Computed values

Q: What does r2SCAN meta-GGA give for Ba2AgAl7 [P-4m2]?
A: The average QTAIM charge of Ba is 1.15 e, the average QTAIM charge of Ag is -1.11 e and the average QTAIM charge of Al is -0.17 e.

Task: estimate the r2SCAN+rVV10 result for ZnGa2Te3Se [P1].
Answer: average QTAIM charge of Zn 0.63 e, average QTAIM charge of Ga 0.78 e, average QTAIM charge of Te -0.48 e and average QTAIM charge of Se -0.75 e